DFT results

When F at an interstitial site in fluorite-type nickel disilicide (in the lowest form on its migration path) is calculated with RPBE (remark: not checked against measurements), the relaxation volume is 6.0 Å³.

We ran DFT-HSE06 on a pair made of the Si vacancy and substitutional Sn on the Si site in 4H-silicon carbide (in the lowest form on its migration path) (remark: a rival form or path lies close; not checked against measurements) and found that its relaxation volume (charge -2, Fermi level at the valence band top) is 13.1 Å³ and its relaxation volume (charge -2, Fermi level at the conduction band bottom) is 12.3 Å³.